DFT results

compound, space group, method, remark, result
interface between a-Hf0.6Ta0.4O1.6N0.4 and 4H-SiC, -, r²SCAN with hybrid band edges, a learned potential made the glass; this method failed a lab check: barrier for electrons, CBO (Hf0.6Ta0.4O1.6N0.4 relative to 4H-SiC) -0.0910 eV
SrZrO3–KTaO3 heterointerface (substrate: KNbO3(001)), -, a dielectric-dependent hybrid with spin–orbit coupling, this method failed a lab check: barrier for electrons, conduction band offset of KTaO3 with respect to SrZrO3 -1.91 eV
"CoSi2(110)/YPt3(100) interface, fit 3", -, r²SCAN+rVV10, -, work of separation 4.11 J m⁻²; minimum atom–atom distance between film and substrate 2.27 Å; work function difference (CoSi2 minus YPt3) -0.381 eV
interface between Rh(111) and SrHfO3(001) (orthorhombic perovskite structure), -, r²SCAN+rVV10, -, film–substrate separation 1.73 Å
SrAgP(10-14)/Te(10-10) interface, -, r²SCAN+rVV10, -, work of separation 0.912 J m⁻²; minimum atom–atom distance between film and substrate 2.53 Å; interface dipole Δ -1.57 eV
F-43m GaAs(110) on Pm-3m RbCaF3(110), -, r²SCAN+rVV10 with HSE06 band edges, -, valence band offset of GaAs with respect to RbCaF3 5.62 eV; conduction band offset of GaAs with respect to RbCaF3 -1.79 eV
Cd2Ge2AsP3, C2, HSE, -, electron Fermi-surface complexity factor calculated with the HSE06 hybrid functional 0.9; HSE06 electron effective mass along the lightest direction 0.09 mₑ; effective mass m* of electrons along the axis of largest mass from the HSE06 hybrid functional 0.11 mₑ; minimum vertical separation between the two lowest conduction bands near the CBM (HSE06) 0.52 eV; assured Fermi surface complexity factor for electrons from HSE06 0.9; assured electron DOS mass mde calculated with the HSE06 hybrid functional 0.09 mₑ
HfPdSn(110)/CdTe(110) interface, -, r²SCAN+rVV10, -, work of separation 1.78 J m⁻²; minimum atom–atom distance between film and substrate 2.75 Å; interface dipole Δ 0.241 eV
SrTiO3(100) with a Ba2In2O5(100) overlayer, -, r²SCAN+rVV10 with HSE06 band edges, -, valence band offset of Ba2In2O5 with respect to SrTiO3 0.390 eV; conduction band offset of Ba2In2O5 with respect to SrTiO3 -0.766 eV
cubic CdS(100) with a ZrSe3(101) overlayer, -, r²SCAN+rVV10 with HSE06 band edges, -, valence band offset of ZrSe3 with respect to CdS 0.342 eV; conduction band offset of ZrSe3 with respect to CdS -0.821 eV
R-3m CuFeO2(01-12) on I-4 ZnIn2Se4(100), -, r²SCAN+rVV10, -, work of separation 0.303 J m⁻²; minimum atom–atom distance between film and substrate 2.27 Å; interface dipole Δ 0.0104 eV
AlTi/a-ZrO2, -, r²SCAN, a learned potential made the glass; this method failed a lab check: effective work function on HfO₂, effective metal work function 3.78 eV